Calculated properties

rutile tin dioxide [P42/mnm], Nb_Sn-Al_Sn, minimum-energy configuration at every charge state by DD-r²SCAN (remark: not checked against measurements) -> defect relaxation volume in charge state +1 at EF = E_VBM -8.1 Å3, relaxation volume (charge state +1, electron reservoir at the CBM) 0.5 Å3
hafnium oxide (HfO2) [Pca21], Ti_Hf-Si_Hf, minimum-energy configuration at every charge state by DD-r²SCAN (remark: not checked against measurements) -> defect relaxation volume in charge state -1 at EF = E_VBM -4.7 Å3, relaxation volume (charge state -1, electron reservoir at the CBM) -6.5 Å3